Computed values

[DD-PBE0 on HSE06 geometries] alpha-quartz GeO2 (P3121), F on O's site next to interstitial H, charge +1, spin 1/2, about C1 symmetry, nucleus: Ge with 3 O at 1.76 to 1.94 Å, part of the defect and with the most spin (remark: this charge is never the stable one): ⁷³Ge NQCC (eQV_zz/h) = -70.6 MHz, Voronoi atomic spin population ρ = 0.489 electrons